Calculated properties

DFT-r2SCAN run on Sc3BiN (Cmcm) (remark: the magnetic order is undecided) finished: magnetization M = 0.07 μ_B/atom
r2SCAN+rVV10 run on triclinic In₇SiCAs₇S₃₂ (P1) finished: bulk modulus B0 = 25 GPa
DFT-r2SCAN run on orthorhombic Ce₂Y₂FeCo₃Si₄ (Cmm2) finished: volume per atom = 18.2 Å^3/atom
DFT-r2SCAN run on monoclinic Ba₂Sr(O₂)₃ (C2/m) finished: self-trapping energy of the hole polaron = 0.95 eV, depth of the hole polaron level = 2.27 eV
r2SCAN+rVV10 run on Ac3BiO (Pm-3m), (310) surface finished: vacuum work function = 2.72 eV
DFT-r2SCAN run on hexagonal Nb₃Fe₃Al₂ (P6₃/mmc) finished: mean E_vac for a set of vacancies = 1.51 eV
DFT-r2SCAN run on orthorhombic YHf₂Au₇ (Pmmn) finished: formation energy per atom = -0.64 eV atom⁻¹
DFT-r2SCAN run on monoclinic Ag₂Ge₁₃O₂₄ (Pm) finished: volume per atom = 10.3 Å^3/atom